DFT results

r2SCAN+rVV10 predicts that non-crystalline In2O3-Al2O3-HfO2 (23 mol% HfO2 and 11.5 mol% Al2O3, balance In2O3) (remark: a learned potential made the glass; this method failed its lab check; its conductivities tend to be low) has a Allen-Feldman thermal conductivity (600 K) of 0.893 W/(m K).
r2SCAN+rVV10 predicts that non-crystalline ZrO2-doped Al2O3 (14.8 mol% ZrO2) (remark: a learned potential made the glass; this method failed its lab check; its conductivities tend to be low) has a Allen-Feldman thermal conductivity (100 K) of 0.535 W/(m K), a Allen-Feldman thermal conductivity (150 K) of 0.864 W/(m K), a Allen-Feldman thermal conductivity (200 K) of 1.12 W/(m K), a Allen-Feldman thermal conductivity (250 K) of 1.31 W/(m K), a Allen-Feldman thermal conductivity (400 K) of 1.64 W/(m K) and a Allen-Feldman thermal conductivity (500 K) of 1.74 W/(m K).
r2SCAN+rVV10 gives non-crystalline Ta2O5-Ga2O3 (37 mol% Ga2O3, balance Ta2O5) (remark: a learned potential made the glass; this method failed its lab check; its conductivities tend to be low) a Allen-Feldman thermal conductivity (100 K) of 0.341 W/(m K), a Allen-Feldman thermal conductivity (150 K) of 0.451 W/(m K), a Allen-Feldman thermal conductivity (200 K) of 0.531 W/(m K), a Allen-Feldman thermal conductivity (250 K) of 0.590 W/(m K), a Allen-Feldman thermal conductivity (400 K) of 0.695 W/(m K) and a Allen-Feldman thermal conductivity (500 K) of 0.731 W/(m K).
r2SCAN+rVV10 gives non-crystalline Si0.57Ca0.43O0.94N0.42 (remark: a learned potential made the glass; this method failed its lab check; its conductivities tend to be low) a Allen-Feldman thermal conductivity (100 K) of 0.456 W/(m K), a Allen-Feldman thermal conductivity (150 K) of 0.632 W/(m K), a Allen-Feldman thermal conductivity (200 K) of 0.747 W/(m K), a Allen-Feldman thermal conductivity (250 K) of 0.827 W/(m K), a Allen-Feldman thermal conductivity (400 K) of 0.961 W/(m K) and a Allen-Feldman thermal conductivity (500 K) of 1.01 W/(m K).
r2SCAN+rVV10 predicts that non-crystalline TiO2-WO3-SiO2 (24 mol% WO3 and 9 mol% SiO2, balance TiO2) (remark: a learned potential made the glass; this method failed its lab check; its conductivities tend to be low) has a Allen-Feldman thermal conductivity (100 K) of 0.385 W/(m K), a Allen-Feldman thermal conductivity (150 K) of 0.538 W/(m K), a Allen-Feldman thermal conductivity (200 K) of 0.650 W/(m K), a Allen-Feldman thermal conductivity (250 K) of 0.733 W/(m K), a Allen-Feldman thermal conductivity (400 K) of 0.879 W/(m K) and a Allen-Feldman thermal conductivity (500 K) of 0.928 W/(m K).
r2SCAN+rVV10 gives non-crystalline HfO2-Al2O3 (32.5 mol% Al2O3, balance HfO2) (remark: a learned potential made the glass; this method failed its lab check; its conductivities tend to be low) a Allen-Feldman thermal conductivity (100 K) of 0.380 W/(m K), a Allen-Feldman thermal conductivity (150 K) of 0.567 W/(m K), a Allen-Feldman thermal conductivity (200 K) of 0.718 W/(m K), a Allen-Feldman thermal conductivity (250 K) of 0.833 W/(m K), a Allen-Feldman thermal conductivity (400 K) of 1.03 W/(m K) and a Allen-Feldman thermal conductivity (500 K) of 1.09 W/(m K).
r2SCAN+rVV10 predicts that non-crystalline Hf0.5Lu0.38Al0.12O0.7N0.7 (remark: a learned potential made the glass; this method failed its lab check; its conductivities tend to be low) has a Allen-Feldman thermal conductivity (100 K) of 0.369 W/(m K), a Allen-Feldman thermal conductivity (150 K) of 0.490 W/(m K), a Allen-Feldman thermal conductivity (200 K) of 0.585 W/(m K), a Allen-Feldman thermal conductivity (250 K) of 0.655 W/(m K), a Allen-Feldman thermal conductivity (400 K) of 0.772 W/(m K) and a Allen-Feldman thermal conductivity (500 K) of 0.808 W/(m K).
r2SCAN+rVV10 predicts that non-crystalline B–H (70 at.% B and 30 at.% H, 2.133 g/cm3) (remark: a learned potential made the glass; the glass is under strong stress; the alloy has partly unmixed; this method failed its lab check; its conductivities tend to be low) has a Allen-Feldman thermal conductivity (100 K) of 0.382 W/(m K), a Allen-Feldman thermal conductivity (150 K) of 0.609 W/(m K), a Allen-Feldman thermal conductivity (200 K) of 0.812 W/(m K), a Allen-Feldman thermal conductivity (250 K) of 0.986 W/(m K), a Allen-Feldman thermal conductivity (400 K) of 1.34 W/(m K) and a Allen-Feldman thermal conductivity (500 K) of 1.47 W/(m K).
r2SCAN+rVV10 predicts that amorphous Sn51Ga27Si12Zn10 oxide (remark: a learned potential made the glass; this method failed its lab check; its conductivities tend to be low) has a Allen-Feldman thermal conductivity (100 K) of 0.423 W/(m K), a Allen-Feldman thermal conductivity (150 K) of 0.565 W/(m K), a Allen-Feldman thermal conductivity (200 K) of 0.661 W/(m K), a Allen-Feldman thermal conductivity (250 K) of 0.729 W/(m K), a Allen-Feldman thermal conductivity (400 K) of 0.835 W/(m K) and a Allen-Feldman thermal conductivity (500 K) of 0.868 W/(m K).
r2SCAN+rVV10 gives non-crystalline Hf0.87Zr0.13O2 (remark: a learned potential made the glass; this method failed its lab check; its conductivities tend to be low) a Allen-Feldman thermal conductivity (100 K) of 0.417 W/(m K), a Allen-Feldman thermal conductivity (150 K) of 0.582 W/(m K), a Allen-Feldman thermal conductivity (200 K) of 0.709 W/(m K), a Allen-Feldman thermal conductivity (250 K) of 0.801 W/(m K), a Allen-Feldman thermal conductivity (400 K) of 0.951 W/(m K) and a Allen-Feldman thermal conductivity (500 K) of 0.997 W/(m K).
r2SCAN+rVV10 predicts that non-crystalline As44Se34Ge22 (remark: a learned potential made the glass; this method failed its lab check; its conductivities tend to be low) has a Allen-Feldman thermal conductivity (100 K) of 0.149 W/(m K), a Allen-Feldman thermal conductivity (150 K) of 0.159 W/(m K), a Allen-Feldman thermal conductivity (200 K) of 0.163 W/(m K), a Allen-Feldman thermal conductivity (250 K) of 0.166 W/(m K), a Allen-Feldman thermal conductivity (400 K) of 0.168 W/(m K) and a Allen-Feldman thermal conductivity (500 K) of 0.169 W/(m K).
r2SCAN+rVV10 predicts that non-crystalline Al0.76Hf0.13Zr0.11O0.86N0.51 (remark: a learned potential made the glass; this method failed its lab check; its conductivities tend to be low) has a Allen-Feldman thermal conductivity (600 K) of 1.32 W/(m K).
r2SCAN+rVV10 gives non-crystalline Si0.9O0.1 (2.385 g/cm3) (remark: a learned potential made the glass; this method failed its lab check; its conductivities tend to be low) a Allen-Feldman thermal conductivity (600 K) of 0.791 W/(m K).
r2SCAN+rVV10 gives amorphous Y49Hf28Ta23 oxide (remark: a learned potential made the glass; this method failed its lab check; its conductivities tend to be low) a Allen-Feldman thermal conductivity (100 K) of 0.415 W/(m K), a Allen-Feldman thermal conductivity (150 K) of 0.568 W/(m K), a Allen-Feldman thermal conductivity (200 K) of 0.679 W/(m K), a Allen-Feldman thermal conductivity (250 K) of 0.757 W/(m K), a Allen-Feldman thermal conductivity (400 K) of 0.879 W/(m K) and a Allen-Feldman thermal conductivity (500 K) of 0.916 W/(m K).
r2SCAN+rVV10 gives non-crystalline HfO2-ZrO2-Al2O3 (35.3 mol% ZrO2 and 7 mol% Al2O3, balance HfO2) (remark: a learned potential made the glass; this method failed its lab check; its conductivities tend to be low) a Allen-Feldman thermal conductivity (600 K) of 1.06 W/(m K).
r2SCAN+rVV10 gives amorphous Ta67Hf33 oxide (remark: a learned potential made the glass; this method failed its lab check; its conductivities tend to be low) a Allen-Feldman thermal conductivity (100 K) of 0.359 W/(m K), a Allen-Feldman thermal conductivity (150 K) of 0.481 W/(m K), a Allen-Feldman thermal conductivity (200 K) of 0.573 W/(m K), a Allen-Feldman thermal conductivity (250 K) of 0.642 W/(m K), a Allen-Feldman thermal conductivity (400 K) of 0.760 W/(m K) and a Allen-Feldman thermal conductivity (500 K) of 0.800 W/(m K).
r2SCAN+rVV10 gives non-crystalline SiO2-Al2O3-B2O3-TiO2 (15.5 mol% Al2O3, 8.7 mol% B2O3 and 8.7 mol% TiO2, balance SiO2) (remark: a learned potential made the glass; this method failed its lab check; its conductivities tend to be low) a Allen-Feldman thermal conductivity (600 K) of 1.03 W/(m K).
r2SCAN+rVV10 gives amorphous Sb21Ge10Te59Se10 (remark: a learned potential made the glass; this method failed its lab check; its conductivities tend to be low) a Allen-Feldman thermal conductivity (600 K) of 0.151 W/(m K).
r2SCAN+rVV10 gives non-crystalline Se36Si35Ge29 (remark: a learned potential made the glass; this method failed its lab check; its conductivities tend to be low) a Allen-Feldman thermal conductivity (600 K) of 0.249 W/(m K).
r2SCAN+rVV10 gives non-crystalline ZnO-Al2O3-In2O3-SnO2 (22 mol% Al2O3, 19.9 mol% In2O3 and 12.8 mol% SnO2, balance ZnO) (remark: a learned potential made the glass; this method failed its lab check; its conductivities tend to be low) a Allen-Feldman thermal conductivity (600 K) of 0.857 W/(m K).
r2SCAN+rVV10 gives amorphous Zn51Sn49 oxide (remark: a learned potential made the glass; this method failed its lab check; its conductivities tend to be low) a Allen-Feldman thermal conductivity (100 K) of 0.463 W/(m K), a Allen-Feldman thermal conductivity (150 K) of 0.610 W/(m K), a Allen-Feldman thermal conductivity (200 K) of 0.709 W/(m K), a Allen-Feldman thermal conductivity (250 K) of 0.777 W/(m K), a Allen-Feldman thermal conductivity (400 K) of 0.882 W/(m K) and a Allen-Feldman thermal conductivity (500 K) of 0.913 W/(m K).
r2SCAN+rVV10 gives amorphous Si50La39Zr11 oxynitride with 20% N (remark: a learned potential made the glass; this method failed its lab check; its conductivities tend to be low) a Allen-Feldman thermal conductivity (100 K) of 0.349 W/(m K), a Allen-Feldman thermal conductivity (150 K) of 0.467 W/(m K), a Allen-Feldman thermal conductivity (200 K) of 0.550 W/(m K), a Allen-Feldman thermal conductivity (250 K) of 0.609 W/(m K), a Allen-Feldman thermal conductivity (400 K) of 0.710 W/(m K) and a Allen-Feldman thermal conductivity (500 K) of 0.744 W/(m K).
r2SCAN+rVV10 gives amorphous Hf88Si12 oxide (remark: a learned potential made the glass; this method failed its lab check; its conductivities tend to be low) a Allen-Feldman thermal conductivity (100 K) of 0.392 W/(m K), a Allen-Feldman thermal conductivity (150 K) of 0.541 W/(m K), a Allen-Feldman thermal conductivity (200 K) of 0.657 W/(m K), a Allen-Feldman thermal conductivity (250 K) of 0.742 W/(m K), a Allen-Feldman thermal conductivity (400 K) of 0.882 W/(m K) and a Allen-Feldman thermal conductivity (500 K) of 0.926 W/(m K).
r2SCAN+rVV10 gives amorphous Si37Ge23Te40 (remark: a learned potential made the glass; this method failed its lab check; its conductivities tend to be low) a Allen-Feldman thermal conductivity (600 K) of 0.161 W/(m K).
r2SCAN+rVV10 predicts that non-crystalline As50Te30Sn15Sb5 (remark: a learned potential made the glass; this method failed its lab check; its conductivities tend to be low) has a Allen-Feldman thermal conductivity (100 K) of 0.153 W/(m K), a Allen-Feldman thermal conductivity (150 K) of 0.160 W/(m K), a Allen-Feldman thermal conductivity (200 K) of 0.163 W/(m K), a Allen-Feldman thermal conductivity (250 K) of 0.164 W/(m K), a Allen-Feldman thermal conductivity (400 K) of 0.165 W/(m K) and a Allen-Feldman thermal conductivity (500 K) of 0.166 W/(m K).
r2SCAN+rVV10 gives non-crystalline Te66Ge18Ga16 (remark: a learned potential made the glass; this method failed its lab check; its conductivities tend to be low) a Allen-Feldman thermal conductivity (100 K) of 0.126 W/(m K), a Allen-Feldman thermal conductivity (150 K) of 0.131 W/(m K), a Allen-Feldman thermal conductivity (200 K) of 0.133 W/(m K), a Allen-Feldman thermal conductivity (250 K) of 0.134 W/(m K), a Allen-Feldman thermal conductivity (400 K) of 0.135 W/(m K) and a Allen-Feldman thermal conductivity (500 K) of 0.135 W/(m K).
r2SCAN+rVV10 gives non-crystalline Al2O3-HfO2-Y2O3 (40.5 mol% Al2O3 and 18.3 mol% Y2O3, balance HfO2) (remark: a learned potential made the glass; this method failed its lab check; its conductivities tend to be low) a Allen-Feldman thermal conductivity (600 K) of 1.07 W/(m K).
r2SCAN+rVV10 predicts that non-crystalline C0.29N0.25H0.23Si0.23 (2.001 g/cm3) (remark: a learned potential made the glass; this method failed its lab check; its conductivities tend to be low) has a Allen-Feldman thermal conductivity (100 K) of 0.325 W/(m K), a Allen-Feldman thermal conductivity (150 K) of 0.491 W/(m K), a Allen-Feldman thermal conductivity (200 K) of 0.615 W/(m K), a Allen-Feldman thermal conductivity (250 K) of 0.704 W/(m K), a Allen-Feldman thermal conductivity (400 K) of 0.853 W/(m K) and a Allen-Feldman thermal conductivity (500 K) of 0.901 W/(m K).
r2SCAN+rVV10 gives non-crystalline HfO2-La2O3-SiO2 (21.2 mol% La2O3 and 10.9 mol% SiO2, balance HfO2) (remark: a learned potential made the glass; this method failed its lab check; its conductivities tend to be low) a Allen-Feldman thermal conductivity (100 K) of 0.397 W/(m K), a Allen-Feldman thermal conductivity (150 K) of 0.532 W/(m K), a Allen-Feldman thermal conductivity (200 K) of 0.630 W/(m K), a Allen-Feldman thermal conductivity (250 K) of 0.698 W/(m K), a Allen-Feldman thermal conductivity (400 K) of 0.804 W/(m K) and a Allen-Feldman thermal conductivity (500 K) of 0.835 W/(m K).
r2SCAN+rVV10 predicts that non-crystalline Nb2O5-doped TiO2 (17.6 mol% Nb2O5) (remark: a learned potential made the glass; this method failed its lab check; its conductivities tend to be low) has a Allen-Feldman thermal conductivity (600 K) of 1.17 W/(m K).
r2SCAN+rVV10 gives non-crystalline SiO2-doped In2O3 (21.4 mol% SiO2) (remark: a learned potential made the glass; this method failed its lab check; its conductivities tend to be low) a Allen-Feldman thermal conductivity (100 K) of 0.417 W/(m K), a Allen-Feldman thermal conductivity (150 K) of 0.536 W/(m K), a Allen-Feldman thermal conductivity (200 K) of 0.616 W/(m K), a Allen-Feldman thermal conductivity (250 K) of 0.671 W/(m K), a Allen-Feldman thermal conductivity (400 K) of 0.753 W/(m K) and a Allen-Feldman thermal conductivity (500 K) of 0.777 W/(m K).
r2SCAN+rVV10 gives non-crystalline Si0.84Mg0.16O1.12N0.48 (remark: a learned potential made the glass; this method failed its lab check; its conductivities tend to be low) a Allen-Feldman thermal conductivity (600 K) of 1.36 W/(m K).